DFT results

Calculations on Ag₂PbSe₂O₈ (R-3m, no. 166) with r2SCAN-L yield a mean atomic volume of 14.0 A^3/atom.

Calculations on Zn2Si2PSb3 (C2) with HSE06 yield a calculated direct band gap of 1.318 eV.

With r²SCAN, we obtain for GaGe₂Bi (I-42d, no. 122) a heat of formation of 0.09 eV per atom.

Calculations on SrCaCdAsSb (Cmc21) (-1% uniaxial strain along [100]) with M11 yield a calculated E_gap of 5.45 eV.

Calculations on Al2Ga2AsSb3 (Pmm2) with TPSS yield a harmonic average of the effective mass of holes over crystal directions of 0.108 m_0 and an energy relative to the composition-weighted average of Ga₄AsSb₃ and Al₄AsSb₃ in their Pmm2 forms of 4.486 meV per atom.

Calculations on BaAu₂GaIn (F222, no. 22) with PBEsol yield a D(E) averaged from about 0.4 eV below to about 0.4 eV above EF of 0.547 states/eV per atom and a Γ-point frequency of the computational cell's topmost phonon branch of 157.8 cm-1.

With MS-PBEl, we obtain for TiPt₂Ge₃ (Pm, no. 6) (using the HfPt₂Ge₃ cell parameters) a D(E) averaged from about 0.2 eV below to about 0.2 eV above EF of 0.656 states/eV per atom.

With r2SCAN+rVV10, we obtain for NiZn₂Al₆ (P-62m, no. 189) a calculated E_gap of 0.00 eV.

With HSE06, we obtain for vanadium(III) chloride (R-3c, no. 167) a maximum local spin moment of 1.866 μB.

With PBEsol, we obtain for Sr₂K₂NiO₂Se₂ (I4/mmm, no. 139) (remark: without LO-TO splitting) a highest-frequency Γ mode without LO–TO splitting of 359 cm-1.

With PET-OMAD-S (machine-learned potential), we obtain for Heusler NbRu2Ga (Fm-3m) a mean atomic volume of 14.4 A^3/atom.

Calculations on VZr₂S₃Se₃ (P3m1, no. 156) with LAK yield a D(E) averaged from about 0.2 eV below to about 0.2 eV above EF of 0.195 states/eV per atom, a spin polarization ratio near the Fermi energy of 77.29 % and a maximum local spin moment of 1.465 μB.

With PBEsol, we obtain for Fe2RuCo3Ga6 (C2/m) a calculated E_gap of 0.00 eV.

Calculations on BaSrAg2P2 (P-3m1) with r²SCAN yield a cell length a of 4.455 Å, a cell parameter along the c axis of 8.623 Å, a density ρ of 5.632 g/cc, a ⟨dNN⟩ of 2.830 Å, a min. Ba–1NN distance of 3.416 Å and a maximum first-shell Ba–neighbour separation r_max of 3.441 Å.

With HSE06, we obtain for ordered Ta₀.₆Nb₀.₄ (R-3m, no. 166) an incompressibility of 193 GPa.

Calculations on KHI₂ (I4/mcm, no. 140) (-1.5% biaxial strain parallel to (001)) with r2SCAN+D3(BJ)-ATM yield a mean clamped-ion dielectric constant of 3.372, a n_avg (long-wavelength limit, mean over directions) of 1.836 and a birefringence Δn (ne − no) of -0.278.

With SevenNet-0 (machine-learned potential), we obtain for MoVFeAl (P4mm, no. 99) (remark: without LO-TO splitting) a highest-frequency Γ mode without LO–TO splitting of 311 cm-1.

Calculations on LiZnBiF6 (P3) with SCAN+rVV10 yield a harmonic average of the effective mass of holes over crystal directions of 2.330 m_0.

With r²SCAN, we obtain for ZnVGe (P4/nmm) a density ρ of 7.019 g/cc, a ⟨dNN⟩ of 2.540 Å, a cell length a of 3.757 Å, a cell parameter along the c axis of 6.334 Å and a ⟨d⟩ from the Zn site to its 9 NNs of 2.687 Å.

Calculations on ZrPSe (Immm, no. 71) with r²SCAN yield a heat of formation of -1.31 eV per atom.

With SevenNet-0 (machine-learned potential), we obtain for V2MoW (Pmmm) a mean atomic volume of 14.8 A^3/atom.

Calculations on V3Mo3Si2 (R32) with PBEsol yield a heat of formation of -0.54 eV per atom.

With PBEsol+U, we obtain for EuAgSF (P4/nmm, no. 129) a maximum local spin moment of 6.728 μB.

With PBEsol, we obtain for ordered Ge₀.₅Si₀.₅O₂ (P222₁, no. 17) a lowest optical phonon frequency at Γ (imaginary shown as negative) of 32.16 cm-1.

Calculations on InAl₂BN₄ (P-42m, no. 111) (+1% biaxial strain parallel to (001)) with optB88-vdW yield a strain-induced change in total energy of 1.977 meV per atom and a half-trace of the in-plane stress tensor (compression negative) of 3.120 GPa.

With r²SCAN, we obtain for ordered SrCo₃Al₁.₅Ga₀.₅ (P-6m2, no. 187) a net spin moment of 0.59 μ_B/atom.

Calculations on ordered MgMnS₁.₅Se₀.₅ (R3m, no. 160) with HSE06 (remark: not the ground state) yield a net spin moment of 1.25 μ_B/atom.

Calculations on MgAuP (P4/nmm, no. 129) with TPSS (remark: doubtful: it includes the strain energy of another functional's geometry) yield a heat of formation of -0.26 eV per atom.

With MACE-MPA-0 (machine-learned potential), we obtain for Pd₃CuIn₂ (P4/mmm, no. 123) a mean atomic volume of 16.5 A^3/atom.

With MACE-MPA-0 (machine-learned potential), we obtain for ordered In₀.₅Al₀.₅P₀.₂₅Sb₀.₅As₀.₂₅ (Pmm2, no. 25) a polycrystalline longitudinal sound velocity of 4.353 km s⁻¹, a polycrystalline transverse sound velocity of 2.286 km s⁻¹ and a Debye temperature from elastic constants of 249.2 K.

Calculations on Nb₄Cu (C2/m, no. 12) with MACE-MPA-0 (machine-learned potential) yield a heat of formation of 0.08 eV per atom.

Calculations on Fr₂GeCl₄ (I4/mmm, no. 139) with HSE06 yield a density ρ of 4.355 g/cc, a ⟨dNN⟩ of 2.939 Å, a cell length a of 5.349 Å, a cell parameter along the c axis of 17.60 Å and a ⟨d⟩ from the Ge site to its 6 NNs of 2.674 Å.